Within HSE06, a neutral vacancy on the Sc sublattice in trigonal YScCu (P31m) (27-atom cell, from the pure elements) (remark: doubtful: it includes the strain energy of another functional's geometry) is found to have a formation energy E_f of 1.67 eV. Within HSE06, a neutral vacancy on the Ni sublattice in orthorhombic NiZnGa (Pmmm) (36-atom cell, from the pure elements) (remark: doubtful: it includes the strain energy of another functional's geometry) is found to have a formation energy E_f of 1.46 eV. A neutral Ga-on-In antisite (next to 3 As and 1 P) in triclinic In3Ga4PAs6 (P1) (28-atom cell, from the pure elements) was studied in r2SCAN, where its formation energy E_f equals -0.17 eV. Within r2SCAN, a neutral Te vacancy in a sheet of ZrSeTe (48-atom cell, from the pure elements) is found to have a formation energy E_f of 2.27 eV.